Simulation summary

Ta$_3$WMoB$_5$O$_{20}$ (I4$_1$md) by HSE06 (remark: the magnetic order is undecided) -> magnetic moment per atom 0.00 μB/atom
Mo3PN4 (P3m1) by r2SCAN+rVV10 (remark: the magnetic order is undecided) -> magnetic moment per atom 0.00 μB/atom
ScWGe₂ (#139) by r²SCAN -> magnetic moment per atom 0.00 μB/atom
InGa$_3$Sb$_4$ (C2) by r2SCAN+rVV10 -> magnetic moment per atom 0.00 μB/atom
Pb$_3$In$_4$O$_{12}$ (R3) by r²SCAN -> magnetic moment per atom 0.00 μB/atom
TiO$_2$ (I$\bar{4}$2d) by r²SCAN -> magnetic moment per atom 0.00 μB/atom
ScNbF$_7$ (I4/mmm) by r2SCAN+rVV10 -> magnetic moment per atom 0.00 μB/atom
MgAl2SiO6 (P-1) by r²SCAN -> magnetic moment per atom 0.00 μB/atom
Fe$_{16}$Ti$_7$O$_{32}$ (P$\bar{4}$) by r2SCAN+U -> magnetic moment per atom 0.00 μB/atom
Ti$_8$Co$_2$CuC$_8$ (I4/mmm) by r²SCAN -> magnetic moment per atom 0.00 μB/atom
CaFeIn (P$\bar{6}$2m) by r²SCAN -> magnetic moment per atom 0.00 μB/atom
MgW$_2$CN$_2$ (P6$_3$/mmc) by r²SCAN -> magnetic moment per atom 0.00 μB/atom
Ca3Fe4Sn12Sb (Ama2) by r²SCAN (remark: the magnetic order is undecided) -> magnetic moment per atom 0.11 μB/atom
P$_2$S$_5$ (Fdd2) by r2SCAN+rVV10 -> magnetic moment per atom 0.00 μB/atom
MoBe$_2$C$_2$ (P6$_3$/mmc) by r2SCANh -> magnetic moment per atom 0.00 μB/atom
AlV$_{14}$N$_{15}$ (R3m) by r²SCAN -> magnetic moment per atom 0.00 μB/atom